First-principles data

| Compound | Space group | Theory | Volume per atom [Å3/atom] |
|---|---|---|---|
| SnMgSc | I4/mmm, tetragonal | DFT (r2SCAN) | 23 |
| PuNiLaO6 | P-31c, trigonal | r²SCAN+U | 14 |
| Ni5Pt2Zn2 | P-1 | DFT (r2SCAN) | 12 |
| Zr6CI14 | Cmce | r²SCAN+rVV10 | 35 |